Simulation summary

amorphous InGaZnO4, Zn atom (bonded to 4 O; 3.83 Å from the defect) (the higher in coupling of 2 such) at an O vacancy holding two H (charge +2; as one H on metal and a hydroxyl; the missing O was bonded to 3 In and 1 Ga; nearest metals In at 2.1 Å, In at 2.2 Å, Ga at 2.3 Å, In at 2.4 Å and Ga at 3.4 Å) / r2SCAN (remark: such values missed their lab check; a learned potential made the glass) / C_Q (e²qQ/h) of ⁶⁷Zn: 43.2 MHz / asymmetry parameter of the nuclear quadrupole interaction: 0.21